| crystal | symmetry | method | remark | energy of mixing from VIr3 and VRh3 in the Pm-3m structure [meV/atom] |
|---|---|---|---|---|
| V-Ir-Rh compound VIrRh₂ | #123 | DFT (LDA) | doubtful: it includes the strain energy of another functional's geometry | -3.901 |